Formula  Case  Method  Remark  Quadrupole coupling C_Q of ⁶⁷Zn [MHz]
amorphous InGaZnO$_{4}$ cooled from the melt at 3 K/ps  Zn atom (bonded to 4 O; 3.83 Å from the defect) at interstitial H (charge +1; as a hydroxyl; nearest metals Zn at 2.4 Å, Zn at 2.5 Å, In at 2.6 Å, Ga at 2.9 Å and In at 3.0 Å)  HSE06 on r²SCAN geometries  such values missed their lab check; a learned potential made the glass; includes a lasting rearrangement of the glass  -26.0